First-principles data

ScTi2Sn in Cmcm
functional: r²SCAN, for the best-conducting or the mean polarisation
remark: above a zero of ε1 at 0.39 eV that is too damped to count
first plasmon energy E_p (best-conducting or mean polarisation): 15.51 eV

BeSiAsP in I212121
functional: DFT-r2SCAN
total magnetic moment per atom: 0.00 Bohr magnetons per atom

Cu2HgSiTe3S in Cm
functional: r²SCAN+rVV10
cell volume per atom: 25.2 Å³/atom

In₂Cs₄S₅ in P1̄, triclinic
functional: an optimally tuned hybrid (PBE-based, with a spin-orbit correction)
computed E_g,dir − E_g,fund (OT hybrid functional): 0.00 eV

In3AsS3 in R3m, (02-21) surface
functional: r²SCAN+rVV10
surface energy per unit area: 0.38 J m⁻²

BaZnPb in P63/mmc
functional: r²SCAN+rVV10
shear modulus G: 27 GPa
Young's modulus of elasticity: 64 GPa

Fe8Co in I4/mmm, (211) surface
functional: DFT-r2SCAN
surface energy per unit area: 2.71 J m⁻²

Y₂O₂Se in P3̄m1, trigonal
functional: DFT-HSE06
computed min. direct gap: 3.40 eV

Cr₂Ba₃O₈ in R3̄m, rhombohedral
functional: DFT-r2SCAN
ρ_calc: 5.25 g/cm^3
energy relative to competing phases: -35 meV per atom
crystal binding energy relative to isolated atoms: 5.48 eV/atom
experimental value: density = 5.25 g/cm³ (hexagonal, 298 K)

baddeleyite-type NbON
functional: rev-vdW-DF2
ρ_calc: 6.34 g/cm^3
energy relative to competing phases: -47 meV per atom

In₇Pt₃ in Im3̄m, cubic
functional: DFT-r2SCAN
formation energy per atom: -0.54 eV/atom

WTeSe in P3̄m1, trigonal
functional: strained cells' stresses (r²SCAN+rVV10)
longitudinal elastic stiffness given to AMSET: 74 GPa

BaSHBr in P6₃mc, hexagonal
functional: an optimally tuned hybrid (PBE-based)
optimally tuned short-range exact-exchange fraction: 40.5 %
⟨r²⟩ − ⟨r⟩² of the Wannier function used for tuning: 4.89 Å²

ZnSc2S4 in Fd-3m
functional: strained cells' stresses (r²SCAN+rVV10)
longitudinal elastic stiffness given to AMSET: 134 GPa

NdMn2Si2 in I4/mmm
functional: Meep, on r²SCAN
dense-line contrast of the mask: 94.9 %
mask's best-focus shift between two pitches: 6.8 nm

SbSeBr(1 0 2) surface in Pnma, orthorhombic
functional: r²SCAN+rVV10
surface energy per unit area: 0.25 J m⁻²